First-principles data

crystal & space group & theory & ΔH_f [eV atom⁻¹] \\
\hline
Na2Bi2US6 & C2/m & r2SCAN+rVV10 & -1.1 \\
KO6Se2Tl3 & C2/m & r²SCAN & -1.1 \\
ZnCoTi(PO4)3 & R3c & r2SCAN+U & -2.4 \\
NpNiSn & Pnma & r²SCAN & -0.5 \\
Ga2NaPt2 & P4/mbm & r²SCAN & -0.7 \\
Rb5I4Cl & Immm & r2SCAN+rVV10 & -1.8 \\
Ca3W2Si3O12 & Ia-3d & r2SCAN+U & -2.9 \\
Ba2GaScSe5 & Cmc21 & r2SCAN+rVV10 & -1.9 \\
Ni4P2Tm & P42/mnm & r²SCAN & -0.9 \\
Eu2O8SrV2 & R-3m & r²SCAN & -3.1 \\
As4CaFe6 & P-6m2 & r²SCAN & -0.2 \\
Ir4PdGa5 & P4/mmm & r²SCAN & -0.5 \\
CaLaMnO6Ru & Pc & r2SCAN+U & -2.6 \\
CuFeIrO6 & P-31c & r2SCAN+U & -0.9 \\
Al2In2Sr & I4/mmm & r²SCAN & -0.3 \\
CoGa3Zr2 & P63/mmc & r²SCAN & -0.6 \\